First-principles data

Calculations on F-43m AlAs(110) on Imma SiB3(110) with r²SCAN+rVV10 with HSE06 band edges yield a valence offset (film less substrate) of 0.390 eV and a conduction offset (film less substrate) of 0.181 eV.
Calculations on Pm-3m PrCd(110) on Fm-3m Mg2Ge(110) with r²SCAN+rVV10 (remark: this method failed a lab check: work of separation) yield a work of separation of 1.54 J/m².